First-principles data

| crystal | space group | method | remark | result |
|---|---|---|---|---|
| La12Ru6Sn | Im-3, #204 | r2SCAN meta-GGA | - | La 5d PDOS at EF (states/eV/La atom) 0.81; La 4f PDOS at EF (states/eV/La atom) 0.088; Ru 4d PDOS at EF (states/eV/Ru atom) 0.62; Sn 5s PDOS at EF (states/eV/Sn atom) 0.039; Sn 5p PDOS at EF (states/eV/Sn atom) 0.59 |
| BaSrLaWO6 | P-1, #2 | r2SCAN+U | - | elastic stiffness constant C44 45.8 GPa; elastic stiffness constant C55 39.1 GPa; elastic stiffness constant C66 70.9 GPa; elastic stiffness constant C14 3.9 GPa; elastic stiffness constant C15 3.6 GPa; elastic stiffness constant C16 4.9 GPa |
| AcFe2PaO8 | I-4m2 | r2SCAN+U | - | maximum spin moment within an atomic sphere 3.79 Bohr magnetons |
| Ag2ZnIn | P4mm, #99 | r2SCAN meta-GGA | - | Bader partial charge averaged over Ag sites -0.22 e; Bader partial charge averaged over Zn sites 0.16 e; Bader partial charge averaged over In sites 0.27 e |
| GdPuCl6 | C2, #5 | r2SCAN+rVV10 | - | spacing between the uppermost valence band and the next one of like spin 0.15 eV; depth of the opposite-spin valence-band top below the VBM 2.30 eV |
| Cs3Rb3MgCl8 | R-3m, #166 | r2SCAN+rVV10 | - | electron effective mass in the ab plane 0.54 m0; conduction-band effective mass along c 0.58 m0 |
| ZrNbGa | P4/nmm, #129 | r2SCAN meta-GGA | - | ΔEf -0.50 eV/atom |
| HgGeWO6 | P312, #149 | r2SCAN shifted to the HSE06 gap | - | E_onset (direct absorption, α = 1/μm) 3.72 eV; theoretical absorption edge offset above Eg 0.65 eV; E_onset (direct absorption, α = 10/μm) 4.15 eV; direct optical absorption coefficient α at λ = 589 nm 0.00 per μm; ideal solar conversion efficiency of a 0.5 micron thick PV cell without phonon-assisted absorption 0.5 % |
| Mo12PtGe3 | Pmmm, #47 | r2SCAN meta-GGA | - | R(450 nm) 61 %; R(550 nm) 62 %; R(633 nm) 64 %; R(650 nm) 64 % |
| Ga2SbSe4 | P4/nnc | r2SCAN+rVV10 | - | theoretical bandgap 2.04 eV |
| La2Rh4SnGe3 | P-4m2 | r2SCAN meta-GGA | - | ΔEf -0.90 eV/atom |
| C7H3Li2NO4 | C2/c, #15 | r2SCAN+rVV10 | - | CBM effective mass 6.00 m0 |
| Rb2TlInBr4 | P2/m, #10 | r2SCAN+rVV10 | - | CBM effective mass 0.46 m0 |
| Y6Ag5In | Cmmm, #65 | r2SCAN meta-GGA | metallic, and in good metals electrons carry most of the heat | bulk/shear modulus ratio 2.37; longitudinal speed of sound 4.03 km s⁻¹; transverse elastic wave velocity vt 2.09 km s⁻¹; Debye sound velocity vD 2.34 km s⁻¹; TD 241 K; lower limit of lattice thermal conductivity 0.54 W/mK |
| Ba2GaUO6 | Fm-3m, #225 | r2SCAN+U shifted to the HSE06 gap | - | E_onset (direct absorption, α = 10/μm) 5.51 eV; direct optical absorption coefficient α at λ = 589 nm 0.00 per μm; ideal solar conversion efficiency of a 0.5 micron thick PV cell without phonon-assisted absorption 0.0 % |
| LuNi5 | P6/mmm | r2SCAN meta-GGA | - | magnetic moment per atom 0.33 μB/atom |